DFT results

According to HSE12s, rock-salt ZrN in Fm-3m has a calculated energy band gap of 0.00 eV. When ZrN (Fm-3m) is measured, the band gap is 0 eV (NaCl type, a metal, no gap).